Calculated properties

formula; symmetry; case; method; result
Ni3InBi; P-6m2; (11-20) surface, 6.4 Å film; r²SCAN; "mean nearest-neighbour distance 2.524 angstrom; film thickness measured between the outermost atomic centers 4.871 angstrom; closest atom–atom distance 2.442 angstrom"
2H-WTe2; -; Pt at the W position, 1 out of 8; HSE06; calculated energy of the lowest unoccupied state relative to the highest occupied state 0.000 eV
Ga2GeO5; Cmcm; -; HSE06+BSE; refractive index n at 589 nm with electron-hole interaction 1.978
LaNiCuSi2; I-4m2, #119; (100) slab, 4.1 Å slab; HSE06; workfunction 3.55 eV